Crystal & Symmetry & Case & Theory & Remark & Result \\
\hline
GaAl7N8 & Cm & Ag on Ga's site, an ordered alloy & HSE06 & - & nearest-neighbour distance d$_{NN}$ of Ag (neighbour: N), charge +1 2.12 Å; Ag off-site displacement, q = +1 0.01 Å; nearest-neighbour distance d$_{NN}$ of Ag (neighbour: N), charge 0 2.12 Å; Ag off-site displacement, q = 0 0.09 Å; nearest-neighbour distance d$_{NN}$ of Ag (neighbour: N), charge -1 2.14 Å; Ag off-site displacement, q = -1 0.02 Å \\
c-BN & - & Ag$_\text{i}$ & r2SCAN & this charge state isn't settled & nearest-neighbour distance d$_{NN}$ of Ag (neighbour: N), charge +3 1.87 Å \\